Computed values

ZnHF → ZnF + H (gas phase) / r²SCAN-D4//ωB97X-D3(BJ) (remark: not checked against measurements) / bond dissociation energy at 0 K: 3.41 eV
WH2 → WH + H (gas phase) / B2GP-PLYP-D3(BJ)//ωB97X-D3(BJ) (remark: not checked against measurements) / bond dissociation energy at 0 K: 2.83 eV
NbBr3 → NbBr2 + Br (gas phase) / r²SCAN-D4//ωB97X-D3(BJ) (remark: not checked against measurements) / bond dissociation energy at 0 K: 3.78 eV
the gas-phase dissociation Ru(NH2) → Ru + NH2 / PBE0-D3(BJ)//ωB97X-D3(BJ) (remark: not checked against measurements; an atom's spin-orbit lowering may be too small) / bond dissociation energy at 0 K: 2.62 eV
the gas-phase dissociation BCl2(dmae) → BCl(dmae) + Cl, dmae: 2-dimethylaminoethoxo / B2GP-PLYP-D3(BJ)//ωB97X-D3(BJ) (remark: not checked against measurements) / bond dissociation energy at 0 K: 5.10 eV
RuOF2 → RuOF + F (gas phase) / ωB97M-V//ωB97X-D3(BJ) (remark: not checked against measurements; a ground state's spin is unsure) / bond dissociation energy at 0 K: 4.13 eV
gas-phase dissociation GeMeCl2 → GeMeCl + Cl / ωB97M-V//ωB97X-D3(BJ) (remark: not checked against measurements) / bond dissociation energy at 0 K: 2.57 eV
dissociation of gaseous AsO(OH)2 into AsO(OH) and OH / r²SCAN-D4//ωB97X-D3(BJ) (remark: not checked against measurements) / bond dissociation energy at 0 K: 1.68 eV
gas-phase dissociation SiCpMe2 → SiMe2 + Cp / ωB97M-V//ωB97X-D3(BJ) (remark: not checked against measurements) / bond dissociation energy at 0 K: 1.85 eV
the gas-phase dissociation Mo(CO)2(NH3) → Mo(CO)2 + NH3 / r²SCAN-D4//ωB97X-D3(BJ) (remark: not checked against measurements; a ground state's spin is unsure) / bond dissociation energy at 0 K: 1.21 eV
AlH2(OH) → AlH(OH) + H (gas phase) / PBE0-D3(BJ)//ωB97X-D3(BJ) (remark: not checked against measurements) / bond dissociation energy at 0 K: 3.37 eV
dissociation of gaseous Al(OAc)2 into Al(OAc) and OAc / B2GP-PLYP-D3(BJ)//ωB97X-D3(BJ) (remark: not checked against measurements) / bond dissociation energy at 0 K: 3.87 eV